formula, symmetry, functional, mean Bader basin volume (Fr) [Å³], mean Bader basin volume (As) [Å³], mean Bader basin volume (O) [Å³]
FrAsO₂, "Pbcm, #57", r2SCAN, 39.1, 23.2, 17.5